With r²SCAN, we obtain for CsCu2I3 in Cmcm, no. 63 (remark: without LO-TO splitting) a top zone-centre optical mode of 151 cm^-1.
Calculations on I6K2MgSn in P312, no. 149 with r2SCAN+rVV10 (remark: without LO-TO splitting) yield a top zone-centre optical mode of 194 cm^-1.
With r2SCAN+rVV10, we obtain for FTl in P4/nmm, no. 129 (remark: without LO-TO splitting) a top zone-centre optical mode of 229 cm^-1.
With r2SCAN+rVV10, we obtain for S4Tl4Zr in P-1, no. 2 (remark: without LO-TO splitting) a top zone-centre optical mode of 322 cm^-1.
With r²SCAN, we obtain for KHCO3 in P1 (remark: without LO-TO splitting) a top zone-centre optical mode of 3308 cm^-1.
Calculations on Cs4Mo3O18Re2 in C2/c, no. 15 with r²SCAN (remark: without LO-TO splitting) yield a top zone-centre optical mode of 1000 cm^-1.
With r²SCAN, we obtain for BaGa2Se6Si in P1, no. 1 (remark: without LO-TO splitting) a top zone-centre optical mode of 435 cm^-1.
With r2SCAN+rVV10, we obtain for IrI2Cl in P-1 (remark: without LO-TO splitting) a top zone-centre optical mode of 284 cm^-1.